Computed values

adsorbate-free Cu(111) paired with beta-Si3N4(0001) having 6.0 OH and 6.0 NH per square nanometre, initial uptake of HfCl4 after the inhibitor bis(dimethylamino)dimethylsilane (100 Pa; a full layer wherever it stays), precursor gas at 10 Pa
functional: transition-state theory on rev-vdW-DF2//r2SCAN+rVV10 (no better than guessing on published processes)
remark: this method missed its lab check on sticking probabilities; first steps on ideal surfaces, not a film's selectivity; the limits are for a further step that takes 1 s or no time; the slab has a lower form; this approach missed its lab check on selectivity; uptake on hydroxylated Si3N4 may be too low
lower limit of log10 of the uptake rate on Cu(111) over that on hydroxylated Si3N4 (150 °C): -8.8
lower limit of log10 of the uptake rate on Cu(111) over that on hydroxylated Si3N4 (250 °C): -1.8
lower limit of log10 of the uptake rate on Cu(111) over that on hydroxylated Si3N4 (350 °C): -3.3
upper limit of log10 of the uptake rate on Cu(111) over that on hydroxylated Si3N4 (150 °C): 9.2
upper limit of log10 of the uptake rate on Cu(111) over that on hydroxylated Si3N4 (250 °C): 8.4
upper limit of log10 of the uptake rate on Cu(111) over that on hydroxylated Si3N4 (350 °C): 7.7